{"formula": "Ca2SbSI5", "sg": "C2/m", "xc": "r²SCAN+rVV10", "volume per atom [Å^3/atom]": 37.9}
{"formula": "Si4As2S11", "sg": "C2", "xc": "r2SCAN", "volume per atom [Å^3/atom]": 41.1}
{"formula": "ScMoC2", "sg": "P6_3/mmc", "case": "NM calculation", "xc": "r2SCAN", "volume per atom [Å^3/atom]": 11.6}
{"formula": "BaPbLaFeO6", "sg": "P1", "xc": "HSE06", "volume per atom [Å^3/atom]": 13.8}
{"formula": "K4LaPtSi3", "sg": "Pmmn", "xc": "r2SCAN", "volume per atom [Å^3/atom]": 39.1}
{"formula": "K2Co2Te2Cl", "sg": "Cmmm", "xc": "r²SCAN+rVV10", "volume per atom [Å^3/atom]": 25.4}
{"formula": "Sm2ZnBi4", "sg": "P-4m2", "xc": "r²SCAN+rVV10", "volume per atom [Å^3/atom]": 28.7}
{"formula": "Co3FeS4", "sg": "P-42m", "xc": "r2SCAN", "volume per atom [Å^3/atom]": 17.9}